ZrTi3Si8 (space group C222), neutral Si-on-Ti antisite (site 1 of 2), 24-atom cell, from the pure elements / DFT-PBE (remark: doubtful: it includes the strain energy of another functional's geometry) / defect formation enthalpy ΔHf 4.0 eV
ordered Zr0.5Ti0.5N (space group Cmmm), neutral missing Ti atom (site 2 of 2), 32-atom cell, from the pure elements / DFT (LDA) (remark: doubtful: it includes the strain energy of another functional's geometry) / defect formation enthalpy ΔHf 3.9 eV
Al5GaN6 (space group P31m), neutral missing N atom (site 3 of 3), 36-atom cell, from the pure elements / DFT-PBEsol / defect formation enthalpy ΔHf 5.5 eV
ZrW2 (space group I41/amd), neutral W vacancy, under -2.4% of biaxial strain in the (001) plane, 24-atom cell, W-rich / DFT-PBE / defect formation enthalpy ΔHf 3.7 eV
NbWS3Se (space group P3m1), neutral missing S atom (site 3 of 3), 24-atom cell, from the pure elements / DFT (LDA) (remark: doubtful: it includes the strain energy of another functional's geometry) / defect formation enthalpy ΔHf 3.1 eV
Sr3GaP3 (space group Cmce), neutral missing Sr atom (8-fold site), 28-atom cell, from the pure elements / DFT (r2SCAN) (remark: doubtful: it includes the strain energy of another functional's geometry) / defect formation enthalpy ΔHf 4.8 eV
ordered Mg0.5Zn0.5O (space group R-3m), neutral F at an interstitial site, 28-atom cell, from the pure elements / DFT-PBEsol / defect formation enthalpy ΔHf 1.7 eV
CuAgBr2 (space group P-4m2), neutral Ag-on-Cu antisite defect, 32-atom cell, from the pure elements / DFT (r2SCAN) / defect formation enthalpy ΔHf -0.2 eV